crystal & case & method & remark & result \\
\hline
sublimation Nb2(C6H7P)4Cl8(s) → Nb2(C6H7P)4Cl8(g) (C6H7P has SMILES Pc1ccccc1) & molecular solid, SG Pbca, 4 f.u./cell & PBE0-D4//rev-vdW-DF2 & the same calculation in rev-vdW-DF2 missed its lab check on differences between like compounds & ΔE$_{sub}$ (static, no vibrations) 248.3 kJ/mol; subl. enthalpy (298 K, ΔE$_{static}$ − 2RT approximation) 243.4 kJ/mol; D4 dispersion contribution to the static sublimation energy 251.6 kJ/mol \\
sublimation 1/2 Ga2(C8H14BO)2(Me)4(s) → GaBC10H20O(g) (C8H14BO has SMILES [O-]B1C2CCCC1CCC2) & molecular crystal, space group Ibam, 2 formula units per primitive cell & r²SCAN+rVV10//rev-vdW-DF2 & the same calculation in rev-vdW-DF2 missed its lab check on differences between like compounds & ΔE$_{sub}$ (static, no vibrations) 184.4 kJ/mol; subl. enthalpy (298 K, ΔE$_{static}$ − 2RT approximation) 179.5 kJ/mol \\
solid Sn4(C5H2F6O4)2 (C5H2F6O4 has SMILES [O-]C([O-])(CC([O-])([O-])C(F)(F)F)C(F)(F)F) & molecular crystal, SG I41/a, 2 f.u./primitive cell & r²SCAN-D4//rev-vdW-DF2 & the same calculation in rev-vdW-DF2 missed its lab check on differences between like compounds & ΔE$_{sub}$ (static, no vibrations) 131.0 kJ/mol; subl. enthalpy (298 K, ΔE$_{static}$ − 2RT approximation) 126.0 kJ/mol; D4 dispersion contribution to the static sublimation energy 83.0 kJ/mol \\
the sublimation Zr2(NMe2)6I2(s) → Zr2(NMe2)6I2(g) & molecular crystal, space group P-1, 2 formula units per primitive cell & PBE0-D4//rev-vdW-DF2 & the same calculation in rev-vdW-DF2 missed its lab check on differences between like compounds & ΔE$_{sub}$ (static, no vibrations) 137.6 kJ/mol; subl. enthalpy (298 K, ΔE$_{static}$ − 2RT approximation) 132.6 kJ/mol; D4 dispersion contribution to the static sublimation energy 138.5 kJ/mol \\